Relaxed structures from a DFT study of Cr on Si's site in SiC (F-43m); 3C polytype

They can include metastable forms, forms that only their symmetry keeps from distorting, and reference structures, such as a clean host or a free molecule. Many lattices were held, and may come from another functional. Learned potentials proposed many of the starting structures, and made any amorphous part.

A supercell with the defect (108 C, 1 Cr and 107 Si atoms, net moment 2 μB), relaxed in HSE06:
216
Lattice="0 13.0701 0 -13.0701 0 0 0 0 13.0701" pbc="T T T"
Si -4.358 0.001 -0.001
Si -6.535 2.179 -0.001
Si -2.179 2.18 -0.001
Si -8.713 4.357 -0.001
Si -4.357 4.356 0
Si 0 4.357 0
Si -10.892 6.534 -0.001
Si -6.535 6.534 -0.001
Si -8.712 8.713 -0.001
Si -6.535 10.892 -0.001
C -11.979 1.093 1.087
C -7.623 1.091 1.089
C -3.274 1.096 1.089
C -9.801 3.269 1.089
C -5.447 3.269 1.089
C -1.089 3.267 1.089
C -11.981 5.446 1.089
C -7.623 5.444 1.089
C -3.269 5.444 1.089
C -9.796 7.618 1.089
C -5.447 7.623 1.089
C -1.092 7.621 1.087
C -11.946 9.768 1.054
C -7.624 9.803 1.089
C -3.271 9.8 1.087
C -9.799 11.983 1.087
C -5.446 11.981 1.089
C -1.124 12.016 1.054
Si -10.884 0.008 2.174
Si -6.535 0.001 2.178
Si -2.187 0.008 2.183
Si -8.71 2.182 2.177
Si -4.36 2.182 2.179
Si 0 2.179 2.179
Si -10.891 4.357 2.178
Si -6.535 4.356 2.178
Si -2.179 4.357 2.179
Si -8.71 6.532 2.179
Si -4.36 6.532 2.178
Si 0 6.535 2.178
Si -10.884 8.705 2.184
Si -6.535 8.713 2.179
Si -2.186 8.706 2.174
Si -8.713 10.892 2.178
Si -4.357 10.892 2.178
Cr 0.001 10.892 2.178
C -9.796 1.096 3.268
C -5.447 1.091 3.268
C -1.092 1.093 3.27
C -11.981 3.268 3.268
C -7.623 3.269 3.268
C -3.269 3.269 3.268
C -9.801 5.444 3.268
C -5.447 5.444 3.268
C -1.089 5.446 3.268
C -11.979 7.621 3.27
C -7.623 7.623 3.268
C -3.274 7.618 3.268
C -9.799 9.8 3.27
C -5.446 9.802 3.268
C -1.123 9.769 3.302
C -11.946 12.016 3.303
C -7.624 11.981 3.268
C -3.271 11.983 3.27
Si -8.712 0.001 4.357
Si -4.359 0.002 4.358
Si -0.005 0.007 4.365
Si -10.891 2.18 4.357
Si -6.535 2.179 4.357
Si -2.18 2.181 4.358
Si -8.712 4.357 4.358
Si -4.358 4.357 4.358
Si 0 4.356 4.357
Si -10.89 6.532 4.358
Si -6.535 6.534 4.358
Si -2.179 6.534 4.357
Si -13.065 8.706 4.364
Si -8.71 8.711 4.359
Si -4.358 8.712 4.358
Si -10.884 10.886 4.365
Si -6.535 10.892 4.357
Si -2.186 10.896 4.364
C -7.624 1.09 5.446
C -3.268 1.09 5.447
C -9.802 3.268 5.447
C -5.446 3.268 5.446
C -1.09 3.269 5.447
C -11.98 5.444 5.447
C -7.624 5.445 5.446
C -3.268 5.446 5.446
C -9.802 7.623 5.447
C -5.446 7.624 5.446
C -11.979 9.8 5.45
C -7.623 9.802 5.447
C -5.447 11.981 5.447
C -1.092 11.983 5.45
C -11.981 1.096 5.452
C -1.089 7.618 5.452
C -3.274 9.802 5.452
C -9.796 11.981 5.452
Si -10.892 0.001 6.536
Si -6.535 0.001 6.536
Si -2.18 0.001 6.538
Si -8.713 2.179 6.535
Si -4.357 2.179 6.536
Si -0.001 2.181 6.538
Si -10.891 4.356 6.536
Si -6.535 4.357 6.535
Si -2.179 4.357 6.536
Si -8.712 6.534 6.536
Si -4.358 6.535 6.535
Si 0.001 6.532 6.538
Si -10.89 8.712 6.538
Si -6.535 8.712 6.536
Si -2.179 8.713 6.536
Si -8.71 10.891 6.538
Si -4.36 10.892 6.538
Si 0 10.892 6.535
C -9.802 1.09 7.625
C -5.446 1.09 7.625
C -1.09 1.091 7.626
C -11.98 3.269 7.626
C -7.624 3.268 7.624
C -3.268 3.268 7.625
C -9.802 5.445 7.625
C -5.446 5.446 7.624
C -1.09 5.444 7.626
C -11.98 7.623 7.626
C -7.624 7.624 7.625
C -3.268 7.624 7.624
C -9.801 9.802 7.626
C -5.447 9.802 7.626
C -1.089 9.802 7.624
C -11.981 11.981 7.624
C -7.623 11.981 7.626
C -3.269 11.981 7.626
Si -8.713 0.001 8.713
Si -4.357 0.001 8.714
Si 0 0 8.713
Si -10.891 2.179 8.713
Si -6.535 2.179 8.714
Si -2.179 2.179 8.714
Si -8.713 4.357 8.713
Si -4.357 4.357 8.713
Si 0 4.356 8.714
Si -10.891 6.534 8.714
Si -6.535 6.535 8.713
Si -2.179 6.534 8.713
Si -8.712 8.712 8.714
Si -4.358 8.712 8.713
Si 0 8.713 8.714
Si -10.891 10.892 8.713
Si -6.535 10.892 8.714
Si -2.179 10.892 8.713
C -11.98 1.091 9.801
C -7.624 1.09 9.802
C -3.268 1.09 9.802
C -9.802 3.268 9.802
C -5.446 3.268 9.802
C -1.09 3.269 9.801
C -11.98 5.444 9.801
C -7.624 5.446 9.802
C -3.268 5.445 9.802
C -9.802 7.624 9.802
C -5.446 7.624 9.802
C -1.09 7.623 9.801
C -11.981 9.802 9.803
C -7.623 9.802 9.801
C -3.269 9.802 9.801
C -9.801 11.982 9.801
C -5.447 11.981 9.801
C -1.089 11.981 9.803
Si -10.89 0.002 10.889
Si -6.535 0.001 10.891
Si -2.179 0.001 10.89
Si -8.713 2.179 10.891
Si -4.357 2.179 10.891
Si 0.001 2.182 10.888
Si -10.891 4.357 10.891
Si -6.535 4.356 10.891
Si -2.179 4.356 10.891
Si -8.713 6.535 10.891
Si -4.357 6.534 10.891
Si -0.001 6.532 10.889
Si -10.891 8.713 10.89
Si -6.535 8.713 10.891
Si -2.18 8.712 10.889
Si -8.71 10.893 10.888
Si -4.36 10.891 10.888
Si 0 10.891 10.891
C -9.802 1.09 11.98
C -5.446 1.09 11.98
C -1.09 1.096 11.974
C -11.98 3.269 11.979
C -7.624 3.268 11.98
C -3.268 3.268 11.98
C -9.802 5.445 11.98
C -5.446 5.445 11.98
C -1.09 5.444 11.979
C -11.981 7.618 11.974
C -7.624 7.624 11.98
C -3.268 7.623 11.98
C -9.796 9.802 11.974
C -5.447 9.802 11.979
C -1.091 9.8 11.977
C -11.979 11.983 11.977
C -7.623 11.981 11.979
C -3.274 11.981 11.974
Si -13.065 0.008 13.062
Si -8.71 0.001 13.069
Si -10.89 2.181 13.069
Si -2.18 6.532 13.069
Si -4.359 8.712 13.068
Si -0.005 8.705 13.063
Si -10.884 10.896 13.062
Si -2.187 10.887 13.062
